Simulation summary

In4Bi3LaO12 (#6); DFT (LDA); E_mix (ref. LaInO3 and BiInO3, both Pnma) 1.497 meV per atom